With EAM (force field), we obtain for trigonal Co3Pt2 (space group P-3m1) (biaxially strained by +0.75% in the (0001) plane) an atomic volume of 13 Å³/atom.